DFT results

Calculations on an O atom (bonded to 3 Ga at 1.83 to 2.07 Å) in amorphous Ga2O3 (defect-free, quenched sample 3) with LAK on r2SCAN geometries (remark: such values missed their lab check; a learned potential made the glass) yield a ¹⁷O quadrupolar coupling constant C_Q of 4.12 MHz.
With r2SCAN with semicore states, we obtain for an O atom (bonded to 4 In at 2.17 to 2.31 Å) (the lower in coupling of 2 such) in indium zinc oxide (amorphous, 5 In per 1 Zn) (defect-free quenched configuration #2) (remark: such values missed their lab check; a learned potential made the glass) a ¹⁷O quadrupolar coupling constant C_Q of -2.47 MHz.
Calculations on an O atom (bonded to 2 In and 1 Ga; 2.52 Å from the defect) at interstitial H (charge -1; as H on metal; nearest metals In at 1.9 Å, In at 2.0 Å, Ga at 2.8 Å, Ga at 3.2 Å and In at 3.4 Å) in indium gallium oxide (amorphous, 3 In per 1 Ga) with r²SCAN (remark: such values missed their lab check; a learned potential made the glass; usually not the lowest form at this charge) yield a ¹⁷O quadrupolar coupling constant C_Q of 5.09 MHz and a quadrupolar asymmetry of 0.52.
With HSE06 on r2SCAN geometries, we obtain for an O atom (bonded to 2 Ga and 1 Zn; 3.78 Å from the defect) at an O vacancy holding two H (charge +2; as one H on metal and a hydroxyl; the missing O was bonded to 1 In and 3 Zn; nearest metals Zn at 1.9 Å, In at 1.9 Å, Zn at 2.0 Å, Zn at 3.1 Å and Zn at 3.2 Å) in amorphous InGaZnO4 with a low mass density of 4.75 g cm⁻³ (remark: such values missed their lab check; a learned potential made the glass) a ¹⁷O quadrupolar coupling constant C_Q of 5.83 MHz.
With LAK on r2SCAN geometries, we obtain for an O atom (bonded to 3 Ga; 2.53 Å from the defect) at interstitial H (charge -1; as H on metal; nearest metals Ga at 1.7 Å, Ga at 1.8 Å, Ga at 3.2 Å, Ga at 3.3 Å and Ga at 3.6 Å) in gallium zinc oxide (amorphous, 2 Ga per 1 Zn) (remark: such values missed their lab check; a learned potential made the glass; usually not the lowest form at this charge; includes a lasting rearrangement of the glass) a ¹⁷O quadrupolar coupling constant C_Q of 5.60 MHz.
Calculations on an O atom (bonded to 3 In; 3.92 Å from the defect) at interstitial H (charge -1; as H on metal; nearest metals In at 1.8 Å, Ga at 2.3 Å, Ga at 2.9 Å, In at 3.0 Å and Ga at 3.2 Å) in indium gallium oxide (amorphous, 1 In per 1 Ga) with HSE06 on r2SCAN geometries (remark: such values missed their lab check; a learned potential made the glass; usually not the lowest form at this charge) yield a ¹⁷O quadrupolar coupling constant C_Q of 6.16 MHz.
Calculations on an O atom (bonded to 3 In and 1 Zn; 2.60 Å from the defect) at an O vacancy holding one H (charge -1; as H on metal; the missing O was bonded to 4 In; nearest metals In at 1.9 Å, In at 2.2 Å, In at 2.3 Å, In at 2.7 Å and Zn at 2.9 Å) in indium zinc oxide (amorphous, 1 In per 2 Zn) with HSE06 on r2SCAN geometries (remark: such values missed their lab check; a learned potential made the glass; it may ionize in a larger cell; metals trap two of the electrons, and in HSE06 such forms are almost never as stable as charge +1) yield a ¹⁷O quadrupolar coupling constant C_Q of 2.21 MHz.
With LAK on r2SCAN geometries, we obtain for an O atom (bonded to 2 In and 2 Zn; 2.82 Å from the defect) at interstitial H (charge +1; as a hydroxyl; nearest metals Zn at 2.4 Å, Zn at 2.5 Å, Zn at 2.6 Å, Zn at 2.8 Å and Zn at 2.9 Å) in amorphous indium gallium zinc oxide with an atomic ratio of In:Ga:Zn = 1:3:6 (remark: such values missed their lab check; a learned potential made the glass; includes a lasting rearrangement of the glass) a ¹⁷O quadrupolar coupling constant C_Q of 2.63 MHz.
With LAK on r2SCAN geometries, we obtain for an O atom (bonded to 1 In and 2 Ga; 3.28 Å from the defect) at interstitial H (charge -1; as H on metal; nearest metals Ga at 1.6 Å, Zn at 2.1 Å, Zn at 3.0 Å, In at 3.2 Å and Zn at 3.3 Å) in amorphous indium gallium zinc oxide with an atomic ratio of In:Ga:Zn = 1:1:2 (remark: such values missed their lab check; a learned potential made the glass; usually not the lowest form at this charge; includes a lasting rearrangement of the glass) a ¹⁷O quadrupolar coupling constant C_Q of 4.83 MHz.
With r²SCAN, we obtain for an O atom (bonded to 1 Ga and 3 Zn; 3.84 Å from the defect) at interstitial H (charge -1; as a hydroxyl; nearest metals Zn at 2.4 Å, Zn at 2.4 Å, Zn at 2.4 Å, Ga at 2.9 Å and Zn at 2.9 Å) in gallium zinc oxide (amorphous, 1 Ga per 5 Zn) (remark: such values missed their lab check; a learned potential made the glass; metals trap two of the electrons, and in HSE06 such forms are almost never as stable as charge +1; the sign means little, as η is near 1) a ¹⁷O quadrupolar coupling constant C_Q of -1.79 MHz and a quadrupolar asymmetry of 0.91.
Calculations on an O atom (of a hydroxyl; neighbours In at 2.17 Å (which has 5 O), In at 2.23 Å (6 O); H at 0.991 Å; 0.99 Å from the defect) at interstitial H (charge -1; as a hydroxyl; nearest metals In at 2.6 Å, In at 2.8 Å, Ga at 2.9 Å, Ga at 3.0 Å and Ga at 3.4 Å) in amorphous In-Ga oxide (In:Ga = 1:2) with r²SCAN (remark: such values missed their lab check; a learned potential made the glass; metals trap two of the electrons, and in HSE06 such forms are almost never as stable as charge +1) yield a ¹⁷O quadrupolar coupling constant C_Q of 5.20 MHz and a quadrupolar asymmetry of 0.73.
Calculations on an O atom (neighbours Zn at 1.94 Å (which has 4 O), Zn at 1.96 Å (3 O), Zn at 2.16 Å (5 O), In at 2.27 Å (6 O); 2.52 Å from the defect) at an O vacancy (charge +2; the missing O was bonded to 1 In and 3 Zn; nearest metals Zn at 2.1 Å, In at 2.2 Å, Zn at 2.3 Å, Zn at 2.4 Å and In at 3.4 Å) in indium zinc oxide (amorphous, 1 In per 3 Zn) with r²SCAN (remark: such values missed their lab check; a learned potential made the glass; includes a lasting rearrangement of the glass) yield a ¹⁷O quadrupolar coupling constant C_Q of 3.58 MHz and a quadrupolar asymmetry of 0.58.
Calculations on an O atom (bonded to 2 In, 1 Ga and 1 Zn; 2.86 Å from the defect) at an O vacancy holding one H (charge +1; as H on metal; the missing O was bonded to 2 In and 1 Zn; nearest metals In at 1.9 Å, Zn at 2.3 Å, In at 2.6 Å, Ga at 2.9 Å and Ga at 3.3 Å) in amorphous In-Ga-Zn oxide (In:Ga:Zn = 3:2:1) with HSE06 on r2SCAN geometries (remark: such values missed their lab check; a learned potential made the glass; includes a lasting rearrangement of the glass) yield a ¹⁷O quadrupolar coupling constant C_Q of 1.80 MHz.
With HSE06 on r2SCAN geometries, we obtain for an O atom (bonded to 2 In and 1 Zn at 1.98 to 2.20 Å) in amorphous indium gallium zinc oxide with an atomic ratio of In:Ga:Zn = 2:1:1 (defect-free quenched configuration #1) (remark: such values missed their lab check; a learned potential made the glass) a ¹⁷O quadrupolar coupling constant C_Q of 1.98 MHz.
With r²SCAN, we obtain for an O atom (bonded to 2 In and 2 Zn; 2.97 Å from the defect) at an O vacancy holding two H (charge 0; as two H on metals; the missing O was bonded to 3 In and 1 Zn; nearest metals Zn at 1.9 Å, In at 2.1 Å, In at 2.2 Å, In at 2.7 Å and Zn at 3.2 Å) in amorphous In-Zn oxide (In:Zn = 1:1) (remark: such values missed their lab check; a learned potential made the glass) a ¹⁷O quadrupolar coupling constant C_Q of -1.66 MHz and a quadrupolar asymmetry of 0.62.
With HSE06 on r2SCAN geometries, we obtain for an O atom (bonded to 1 In, 1 Ga and 1 Zn; to 2 In, 1 Ga and 1 Zn without the defect; 1.97 Å from the defect) at an O vacancy (charge +2; the missing O was bonded to 1 Ga and 3 Zn; nearest metals Ga at 1.8 Å, Zn at 2.0 Å, Zn at 2.2 Å, Zn at 2.7 Å and In at 3.6 Å) in amorphous In-Ga-Zn oxide (In:Ga:Zn = 2:1:2) (remark: such values missed their lab check; a learned potential made the glass) a ¹⁷O quadrupolar coupling constant C_Q of 4.55 MHz.
With r²SCAN, we obtain for an O atom (bonded to 2 In and 1 Ga; to 3 In and 1 Ga without the defect; 3.19 Å from the defect) at interstitial H (charge -1; as H on metal; nearest metals In at 1.8 Å, In at 2.5 Å, In at 2.9 Å, Zn at 3.3 Å and Zn at 3.5 Å) in amorphous indium gallium zinc oxide with an atomic ratio of In:Ga:Zn = 4:1:1 (remark: such values missed their lab check; a learned potential made the glass; usually not the lowest form at this charge; includes a lasting rearrangement of the glass) a ¹⁷O quadrupolar coupling constant C_Q of 3.69 MHz and a quadrupolar asymmetry of 0.32.
Calculations on an O atom (bonded to 4 In; to 3 In without the defect; 3.36 Å from the defect) at interstitial H (charge -1; as a hydroxyl; nearest metals In at 2.5 Å, Zn at 2.6 Å, In at 2.7 Å, In at 2.9 Å and In at 2.9 Å) in indium zinc oxide (amorphous, 2 In per 1 Zn) with LAK on r2SCAN geometries (remark: such values missed their lab check; a learned potential made the glass; it may ionize in a larger cell; metals trap two of the electrons, and in HSE06 such forms are almost never as stable as charge +1; includes a lasting rearrangement of the glass) yield a ¹⁷O quadrupolar coupling constant C_Q of -2.88 MHz.
Calculations on an O atom (bonded to 2 In and 2 Zn; 3.09 Å from the defect) at an O vacancy (charge 0; the missing O was bonded to 2 In and 2 Zn; nearest metals In at 1.4 Å, Zn at 2.2 Å, Zn at 2.6 Å, Zn at 2.6 Å and In at 2.7 Å) in amorphous indium gallium zinc oxide with an atomic ratio of In:Ga:Zn = 5:1:6 with LAK on r2SCAN geometries (remark: such values missed their lab check; a learned potential made the glass) yield a ¹⁷O quadrupolar coupling constant C_Q of 2.65 MHz.
Calculations on an O atom (bonded to 3 In and 1 Zn; 3.04 Å from the defect) at interstitial H (charge -1; as a hydroxyl; nearest metals Ga at 2.3 Å, In at 2.7 Å, In at 2.7 Å, Zn at 3.1 Å and In at 3.2 Å) in amorphous indium gallium zinc oxide with an atomic ratio of In:Ga:Zn = 3:1:2 with HSE06 on r2SCAN geometries (remark: such values missed their lab check; a learned potential made the glass; metals trap two of the electrons, and in HSE06 such forms are almost never as stable as charge +1; includes a lasting rearrangement of the glass) yield a ¹⁷O quadrupolar coupling constant C_Q of 2.13 MHz.
Calculations on an O atom (bonded to 3 Ga; 3.46 Å from the defect) at interstitial H (charge +1; as a hydroxyl; nearest metals Ga at 2.3 Å, Zn at 2.3 Å, Ga at 2.4 Å, Ga at 2.6 Å and Zn at 2.8 Å) in amorphous Ga-Zn oxide (Ga:Zn = 1:1) with HSE06 on r2SCAN geometries (remark: such values missed their lab check; a learned potential made the glass) yield a ¹⁷O quadrupolar coupling constant C_Q of 6.31 MHz.
With HSE06 on r2SCAN geometries, we obtain for an O atom (bonded to 4 In at 2.12 to 2.37 Å) in amorphous indium gallium zinc oxide with an atomic ratio of In:Ga:Zn = 3:1:1 (defect-free quenched configuration #1) (remark: such values missed their lab check; a learned potential made the glass) a ¹⁷O quadrupolar coupling constant C_Q of -2.85 MHz.
Calculations on an O atom (bonded to 1 Ga and 3 Zn; 2.91 Å from the defect) at an O vacancy holding one H (charge -1; as H on metal; the missing O was bonded to 1 Ga and 2 Zn; nearest metals Ga at 1.9 Å, Zn at 2.0 Å, Zn at 2.5 Å, Zn at 3.5 Å and Zn at 3.6 Å) in amorphous indium gallium zinc oxide with an atomic ratio of In:Ga:Zn = 1:1:4 with LAK on r2SCAN geometries (remark: such values missed their lab check; a learned potential made the glass; metals trap two of the electrons, and in HSE06 such forms are almost never as stable as charge +1; includes a lasting rearrangement of the glass) yield a ¹⁷O quadrupolar coupling constant C_Q of 2.79 MHz.
Calculations on an O atom (bonded to 1 In and 3 Zn; 3.94 Å from the defect) at an O vacancy (charge +2; the missing O was bonded to 1 In, 1 Ga and 1 Zn; nearest metals Zn at 2.1 Å, Ga at 2.4 Å, In at 2.5 Å, In at 3.0 Å and Zn at 3.0 Å) in amorphous indium gallium zinc oxide with an atomic ratio of In:Ga:Zn = 4:2:3 with HSE06 on r2SCAN geometries (remark: such values missed their lab check; a learned potential made the glass) yield a ¹⁷O quadrupolar coupling constant C_Q of -2.78 MHz.